Computed values

We ran rev-vdW-DF2 on the reaction Ni(dmap)2* → Ni(dmap)* + dmap* on Al/Ni-terminated NiAl(110) precovered with 12.2 Al per nm² (1.64 nm² cell, dmap: 1-dimethylamino-2-propoxide) (remark: the saddle is mainly another motion than the bond's breaking; DFT didn't follow the whole path; further bonds break past the saddle) and found that its r(Ni···N) of the scissile bond in the transition structure is 2.05 Å, its magnitude of the imaginary vibrational wavenumber at the saddle point, slab kept rigid is 49 cm⁻¹, its Bader charge on the adsorbate in the transition state (net) is -1.06 e and its ZPE correction to the forward barrier is -0.02 eV.